Simulation summary

When the (11-20) surface of MgTlO6I (P312) (10.4 Å film) is calculated with DFT (PBEsol), the EA is 7.0 eV.
When the (10-11) surface of YAgSSe (R-3m) (11.2 Å film) is calculated with HISS, the EA is 3.5 eV.
When BaF8Sn2V(010) (P-1) (film thickness 11.0 Å) is calculated with DFT (r2SCAN), the EA is 2.2 eV.
When Br4F2Rb2V(100) (I4/mmm) (film thickness 11.2 Å) is calculated with DFT (r2SCAN), the EA is 5.7 eV.
When a neutral H vacancy defect (6-fold site) in a sheet of ClH2La (72-site supercell) is calculated with hybrid DFT (HSE06), the EA is 3.7 eV.
We ran hybrid DFT (HSE06) on CdKNaS4Sn(100) (I-4) (film thickness 13.9 Å) and found that its EA is 3.7 eV.
When Fr2I4Sn(100) (I4/mmm) (film thickness 9.2 Å) is calculated with MS0, the EA is 3.4 eV.
When a 2D sheet of ILaTl is calculated with r2SCAN+D3(BJ)-ATM, the EA is 3.5 eV.
When CoO(11-20) (P6_3mc) (film thickness 8.6 Å) is calculated with hybrid DFT (HSE06) (remark: not the ground state; doubtful), the EA is 4.6 eV.
When Sn on the Sb site (6-fold site) in a sheet of Bi2S3Sb2Se3 (1 of 12 replaced) is calculated with HSE12s (remark: doubtful), the EA is 4.9 eV.
When Br4K2Sn(100) (C2/m) (film thickness 12.4 Å) is calculated with optB88-vdW, the EA is 3.6 eV.
When a 2D sheet of PtSe8SnTi2 (C2/m) (2-layer-thick film) is calculated with EV93, the EA is 4.9 eV.
When Mg2Pb3S3Se2(11-20) (R-3m) (film thickness 4.0 Å) is calculated with hybrid DFT (HSE06), the EA is 2.7 eV.
We ran HISS on the (110) surface of CsClF (I4/mmm) (9.0 Å film) and found that its EA is 2.0 eV.
When CdMg2Se4Zn(010) (Cm) (film thickness 6.3 Å) is calculated with DFT (LDA), the EA is 3.8 eV.
We ran HISS on Cu2GeMgSe4(100) (I-42m) (film thickness 8.6 Å) and found that its EA is 4.4 eV.